Calculated properties

r2SCAN on r2SCAN+rVV10 geometries predicts that N in place of O at the 180° domain wall on (010) in polar orthorhombic (Pca21) Hf0.5Zr0.5O2 (with the tetragonal pattern kept and the polar layers in register, cations ordered in planes that alternate along c, at -2% biaxial strain across the polar axis, charge -1, defect at (0.25, 0.75, 0.25) of the non-polar parent's cell, 3-fold O site, one defect per 53 Å² of wall, wall moving with oxygen staying in its cation tetrahedron) (remark: not checked against measurements; uncorrected for its images' field, which can attract the wall) has a barrier for the wall to step through the defect (easier direction) of 0.015 eV, a highest overall climb for the wall to pass the defect (easier direction) of 0.534 eV and a highest overall climb for the wall to pass the defect (harder direction) of 0.572 eV.
HSE06 on r2SCAN+rVV10 geometries predicts that Zr in place of Al at the 180° domain wall on (21-30) in wurtzite AlN (an IDB* with a kink every 2½ cells, whose step moves those kinks, charge +1, one defect per 123 Å² of wall) (remark: not checked against measurements; uncorrected for its images' field, which can attract the wall) has a barrier for the wall to step through the defect (easier direction) of 0.987 eV, a barrier for the wall to step through the defect (harder direction) of 0.997 eV, a highest overall climb for the wall to pass the defect (easier direction) of 1.577 eV and a highest overall climb for the wall to pass the defect (harder direction) of 1.577 eV.